First-principles data

Crystal, Case, Theory, Alloy formation energy referenced to the corresponding In₃Se₂S and Ga₃Se₂S sheets [meV atom⁻¹]
In₃Ga₃Se₄S₂, isolated sheet, LDA, 18.31